{"formula": "hydrogenated a-SiCN containing 39 atom % H (Si36N22C28H54 supercell)", "case": "reaction Si-CH3 + HCl → Si-Cl + CH4 of one molecule with one Si-CH3 bond, at a representative 1.87 Å Si–C bond, with the attacked Si coordinated by 4 C, and the leaving C by 3 H and 1 Si at 111°, 111° and 112° to that bond", "xc": "r2SCAN on r2SCAN+rVV10 geometries", "remark": "not checked against measurements; the glass is a bond-switching model", "energy of the molecule beside the bond before it reacts (relative to the free gas and the empty glass) [eV]": -0.35}
{"formula": "low-density amorphous SiO2", "case": "reaction Si-O + HF → Si-F + H-O of one molecule with one Si-O bond, at a representative 1.62 Å Si–O bond, attacked Si coordinated by 4 O, leaving O by 2 Si, Si–O–Si angle 129°, before adsorption of the molecule", "xc": "r2SCAN+rVV10", "remark": "the glass is a bond-switching model", "Bader charge of the attacked Si [e]": 3.26, "Bader charge of the leaving O [e]": -1.62}
{"formula": "the reaction SiH2Cl2* → SiHCl2* + H* on Si-terminated ZrSi2(021) (axes c < a < b)", "xc": "RPBE//rev-vdW-DF2", "energy of the transition state relative to the gas-phase reactant [eV]": 0.36}
{"formula": "appearance of Cl⁺ from gaseous MoCl3 under electron impact (co-products: MoCl2 + 2 e⁻)", "xc": "B2GP-PLYP-D3(BJ)//ωB97X-D3(BJ)", "remark": "not checked against measurements", "thermochemical threshold energy at 0 K [eV]": 16.88}
{"formula": "gaseous Ru(CO)(CNMe)", "case": "name: carbonyl(methyl isocyanide)ruthenium", "xc": "PBE0-D3(BJ)//ωB97X-D3(BJ)", "remark": "a ground state's spin is unsure", "electronic energy of the triplet relative to the singlet [eV]": 0.02}
{"formula": "amine-functionalized monoclinic HfO2(001) bearing 3.8 bridging NH2 and 3.8 bridging OH groups per square nanometer", "case": "surface O atom (bonded to H and 2 Hf; donating an H bond to O; 0.9 Å below the surface's top heavy atom; one of 4 alike)", "xc": "PBEsol ΔSCF on r2SCAN+rVV10 geometries", "remark": "its lab check passed, but had no case like this; the surface is metastable, as it has a lower form", "core-level O 1s binding energy (from the vacuum level, calibrated to one measured line) [eV]": 535.74, "core-level O 1s binding-energy shift (relative to the substrate's own line) [eV]": 0.93}
{"formula": "Ru", "sg": "P63/mmc", "case": "adsorbed atomic N on the (0001) surface, unreconstructed, with the A step (close-packed, with a square microfacet), on the vicinal (01-19) surface with terraces 10.5 Å wide on average, between A and B steps in turn, one N per 8.1 Å of step, with N at the step, in an hcp hollow, bonded to 2 Ru of the step's edge and 1 Ru of the terrace", "xc": "PBEsol", "remark": "not checked against measurements", "energy relative to its best terrace site [eV]": -0.05}
{"formula": "cubic diamond (C)", "case": "substitutional Ag impurity (AgC)", "xc": "DD-RSH-CAM", "remark": "less sure for a partly filled d or f shell", "transition level above valence band (-1/-2) [eV]": 4.59, "transition level below conduction band (-1/-2) [eV]": 0.97}
{"formula": "reaction Nb(Cp)* + H* → Nb* + CpH* on Si-terminated NbSi2(10-12)", "xc": "optB88-vdW//rev-vdW-DF2", "remark": "this method puts whole depositions too far uphill; the surface itself rearranges", "reaction energy (each species adsorbed separately) [eV]": 2.07}
{"formula": "the gas-phase dissociative electron attachment e⁻ + Ga(NMe2) → Ga + NMe2⁻", "xc": "CCSD(T)//ωB97X-D3(BJ)", "remark": "not checked against measurements", "thermochemical threshold energy at 0 K [eV]": 2.67}
{"formula": "[Cu(CO3)(H2O)2]- in aqueous media", "case": "T-shaped, singlet, ligand bound by 1 O; ligand, in any protonation state: carbonate", "xc": "ωB97M-V/SMD//B3LYP-D4 with no outer waters", "HOMO energy [eV]": -8.321, "LUMO energy (may be a diffuse state) [eV]": 0.650, "continuum solvation energy [kJ/mol]": -421.1, "dipole moment (about the center of mass) [D]": 21.16}
{"formula": "amorphous indium gallium zinc oxide with an atomic ratio of In:Ga:Zn = 2:1:2", "case": "In atom (bonded to 5 O; 3.20 Å from the defect) at interstitial H (charge -1; as H on metal; nearest metals Zn at 1.7 Å, Zn at 1.7 Å, In at 2.7 Å, In at 3.2 Å and Zn at 3.4 Å)", "xc": "r2SCAN", "remark": "not checked against measurements; a learned potential made the glass; usually not the lowest form at this charge; without the cell's charged background, about 0.2 eV higher per unit of positive charge; with the core hole its sign may differ", "initial-state In 1s binding-energy shift (relative to its element's mean in the defect-free film) [eV]": -0.25, "initial-state In 1s binding-energy shift (relative to the same atom without the defect) [eV]": -0.04}